{"formula": "PtAl", "sg": "P213", "case": "free-standing 0.69 nm thick (110) film, 12 atomic layers, both faces Al-terminated and cut 0.65 Å above the next Al/Pt layer", "xc": "PBEsol on rescaled r2SCAN geometries", "remark": "not checked against measurements", "formation energy per atom relative to the parent bulk crystal at 0 K [eV atom⁻¹]": 0.518, "excess energy normalized by the nominal surface area at 0 K [J/m^2]": 1.98}
{"formula": "WC", "sg": "P-6m2", "case": "free-standing 0.44 nm thick (11-20) film, 3 atomic layers", "xc": "r2SCAN", "remark": "not checked against measurements; magnetic here, unlike the bulk, perhaps spuriously", "formation energy per atom relative to the parent bulk crystal at 0 K [eV atom⁻¹]": 1.209, "excess energy normalized by the nominal surface area at 0 K [J/m^2]": 4.05}
{"formula": "cubic iridium (Ir)", "sg": "Fm-3m, #225", "case": "free-standing wire, 0.45 nm across and running along [110],, 3 atoms in one repeat length", "xc": "RPBE on rescaled r2SCAN geometries", "remark": "not checked against measurements; the relaxation wasn't fully converged", "formation energy per atom relative to the parent bulk crystal at 0 K [eV atom⁻¹]": 2.240, "excess energy normalized by the nominal surface area at 0 K [J/m^2]": 2.76}
{"formula": "cubic copper (Cu)", "sg": "Fm-3m, #225", "case": "free-standing wire, 1.57 nm across and running along [110],, 43 atoms in one repeat length", "xc": "PBEsol on rescaled r2SCAN geometries", "remark": "not checked against measurements", "formation energy per atom relative to the parent bulk crystal at 0 K [eV atom⁻¹]": 0.325, "excess energy normalized by the nominal surface area at 0 K [J/m^2]": 1.80}
{"formula": "cubic rhodium aluminide (RhAl)", "sg": "Pm-3m, #221", "case": "free-standing wire, 0.81 nm across and running along [111],, modeled as a periodic Al10Rh10 cell of 20 atoms", "xc": "r2SCAN", "remark": "not checked against measurements", "formation energy per atom relative to the parent bulk crystal at 0 K [eV atom⁻¹]": 0.983, "excess energy normalized by the nominal surface area at 0 K [J/m^2]": 2.41}
{"formula": "cubic tantalum (Ta)", "sg": "Im-3m, #229", "case": "free-standing wire, 0.57 nm across and running along [111],, 4 atoms in one repeat length", "xc": "r2SCAN", "remark": "not checked against measurements; partly reconstructed from the ideal cut; magnetic here, unlike the bulk, perhaps spuriously", "formation energy per atom relative to the parent bulk crystal at 0 K [eV atom⁻¹]": 2.352, "excess energy normalized by the nominal surface area at 0 K [J/m^2]": 2.95}
{"formula": "MoP", "sg": "P-6m2", "case": "free-standing 0.8 nm thick (0001) film, 5 atomic layers, both faces P-terminated", "xc": "r2SCAN", "remark": "not checked against measurements", "energy per atom relative to the bulk crystal at 0 K (excess atoms referenced to black phosphorus) [eV atom⁻¹]": 0.336, "nominal-area surface energy γ (0 K, excess atoms at the chemical potential of bulk black P) [J/m^2]": 1.48}
{"formula": "cubic cobalt aluminide (CoAl)", "sg": "Pm-3m, #221", "case": "free-standing (110) slab, 1 nm thick,, 5-layer slab", "xc": "r2SCAN on rescaled PBEsol geometries", "remark": "not checked against measurements", "formation energy per atom relative to the parent bulk crystal at 0 K [eV atom⁻¹]": 0.346, "excess energy normalized by the nominal surface area at 0 K [J/m^2]": 2.46}